Calculated properties

At the DFT-PBEsol level, TiMoAl$_{4}$ in Amm2, #38 (-2% (010) biaxial strain) shows a lattice constant a of 3.873 Å, a lattice constant b of 3.942 Å, a lattice constant c of 11.76 Å, a density of 4.658 g/cm³, a mean distance to the nearest neighbour of 2.650 Å and a shortest distance from Al to its first shell of neighbours of 2.630 Å.
At the rev-vdW-DF2 level, PbGeO$_{2}$ in Cmc2$_{1}$, #36 (cell parameters taken from SnGeO$_{2}$) shows an electron effective mass of 0.45 electron masses.